With DD-PBE0 on HSE06 geometries, we obtain for interstitial Ca in elemental silicon (Si) (charge +1, spin 1/2, about C3v symmetry, nucleus: Si with 4 Si at 2.34 to 2.50 Å and 1 Ca at 2.83 Å, 2.83 Å from the atom with the most spin, mean of 3 alike) (remark: probably depends on the cell's size; the isotropic part lacks core polarization) an isotropic hyperfine constant a(²⁹Si) of -0.40 MHz and an axial component b of the ²⁹Si hyperfine tensor (A∥ = a + 2b) of -3.88 MHz.
With DD-PBE0 on HSE06 geometries, we obtain for a defect pair of Si-site B and interstitial H in 4H-carborundum (P6₃mc, hexagonal) (4H polytype, charge -1, spin 1/2, on the hexagonal site of Si, about C3v symmetry, nucleus: Si with 4 C at 1.88 to 1.91 Å, 3.09 Å from the atom with the most spin, mean of 6 alike) (remark: the isotropic part lacks core polarization) an isotropic hyperfine constant a(²⁹Si) of -8.11 MHz and an axial component b of the ²⁹Si hyperfine tensor (A∥ = a + 2b) of -1.68 MHz.